{"formula": "FeB", "sg": "Cmcm", "case": "Sc substituting for Fe, 1 in 12", "xc": "r2SCAN", "unit-cell parameter a [angstrom]": 2.959, "lattice constant b [angstrom]": 7.759, "unit cell dimension c [angstrom]": 2.941, "average nearest-neighbor distance at the 7-coordinate dopant site [angstrom]": 2.294, "per-atom volume change ΔV/V_0 [%]": 4.794}
{"formula": "LaSc3O6", "sg": "No. 146", "xc": "MACE-MPA-0 (machine-learned potential)", "shear sound speed (polycrystalline) [km s⁻¹]": 3.720, "elastic Debye temperature θ_D [K]": 525.7}
{"formula": "Ag2AlBS4", "sg": "No. 5", "xc": "r2SCAN", "threshold energy for strong absorption (10 per micrometer) [eV]": 3.473, "R(589 nm) [%]": 20.58, "refractive index n (λ = 589 nm)": 2.660, "589 nm extinction coefficient": 0.000, "refractive index n (λ = 193 nm)": 2.400, "193 nm extinction coefficient": 1.429}
{"formula": "ZrMo3C2N2", "sg": "No. 12", "xc": "r2SCAN+rVV10", "DOS within ~0.4 eV of E_F [states/eV per atom]": 0.283}
{"formula": "ordered Mg0.125Hg0.25Zn0.625S", "sg": "No. 156", "case": "Al atom occupying a Zn lattice site (Al_Zn) (site 4 of 5), substitution level 1/15", "xc": "WC", "remark": "doubtful: it includes the strain energy of another functional's geometry", "substitution energy E_sub [eV]": 0.4}
{"formula": "ScZr4In5", "sg": "No. 123", "xc": "PBEsol", "remark": "without LO-TO splitting", "highest optical phonon frequency at Γ [1/cm]": 203}
{"formula": "InSbSe3", "case": "neutral Sb vacancy in a sheet, 35-atom cell", "xc": "r2SCAN", "remark": "doubtful", "workfunction [eV]": 5.8}
{"formula": "BaCdS2", "sg": "Pnma", "case": "(001) surface, 20.7 Å film", "xc": "TASK", "VBM depth below vacuum [eV]": 6.1}
{"formula": "BaSc2Se4O12", "sg": "No. 2", "case": "Ga atom occupying a Se lattice site (Ga_Se) (site 2 of 2), substitution level 1/8", "xc": "PBEsol", "total magnetization of the cell [Bohr magnetons]": 0.999, "max. atomic spin moment m_s [Bohr magnetons]": 0.067}
{"formula": "Nb2V3Al", "sg": "No. 194", "xc": "PET-MAD-S 1.6 (machine-learned potential)", "remark": "without LO-TO splitting", "highest optical phonon frequency at Γ [1/cm]": 412}
{"formula": "In6NPAs4", "sg": "No. 6", "case": "neutral As interstitial (As_i), vs. pure elements, 24 atoms/cell", "xc": "PET-OMat-S (machine-learned potential)", "formation energy E_f [eV]": 1.0}
{"formula": "TaV2Fe3", "sg": "No. 123", "case": "(101) surface plane, 10.7 Å thick", "xc": "r2SCAN", "DOS within ~0.2 eV of E_F [states/eV per atom]": 0.576}
{"formula": "CaCu2P2", "sg": "No. 129", "xc": "r2SCAN", "unit-cell parameter a [angstrom]": 4.018, "unit cell dimension c [angstrom]": 9.749, "mass density [g/cm3]": 4.835, "mean distance to the closest neighbouring atom [angstrom]": 2.483, "minimum distance between any two atoms [angstrom]": 2.302}
{"formula": "TiCu6GeSe8", "sg": "No. 119", "case": "I atom occupying a Se lattice site (I_Se) (next to 3 Cu and 1 Ti), substitution level 1/16", "xc": "LDA", "DOS within ~0.4 eV of E_F [states/eV per atom]": 0.473}
{"formula": "TlF", "sg": "No. 59", "case": "(010) surface plane, 17.8 Å thick", "xc": "PBEsol", "EA [eV]": 3.0}
{"formula": "HfIrAl2", "sg": "No. 63", "case": "Au atom occupying an Ir lattice site (Au_Ir), substitution level 1/8", "xc": "PBEsol", "DOS within ~0.4 eV of E_F [states/eV per atom]": 0.392}